ωB97M-V without VV10//ωB97X-D3(BJ) gives gaseous C6F12O (name: perfluoro(2-methyl-3-pentanone)) a permanent dipole moment of 0.43 D and an isotropic static electronic polarizability of 12.7 Å³. RPBE//rev-vdW-DF2 gives the reaction Al(CH3)2Cl* → Al(CH3)Cl* + CH3* on Ni(111) (remark: it probably has a faster way to split) a transition-state energy relative to the gas-phase reactant of -0.17 eV. rev-vdW-DF2 on r²SCAN+rVV10 geometries predicts that the reaction Ge-S + HF → Ge-F + H-S of one molecule with one Ge-S bond in GeS$_{2}$ glass (breaking one 2.35 Å bond, chosen for its low saddle-point energy, between an attacked Ge with 2 S ligands and a leaving S linking 2 Ge at an angle of 83°) (remark: the same calculation in r2SCAN+rVV10 missed its lab check on reaction energies; a learned potential made the glass; the attacked bond doesn't fully break) has a reaction energy relative to the gas-phase molecule and the pristine glass (negative = exothermic) of -0.38 eV. PBE0-D3(BJ) on r²SCAN+rVV10 geometries gives the reaction Si-O + NH3 → Si-NH2 + H-O of one molecule with one Si-O bond in organosilicate glass (SiCOH) with one methyl group to each Si (modelled as Si22C22O33H66) (at one 1.65 Å bond picked for a low transition state and for a low product, with the attacked Si bonded to 3 O and 1 C, and the leaving O to 2 Si at an angle of 128° to the bond) (remark: the same calculation in r2SCAN+rVV10 missed its lab check on reaction energies; the glass is a bond-switching model) a reaction energy relative to the gas-phase molecule and the pristine glass (negative = exothermic) of -0.13 eV.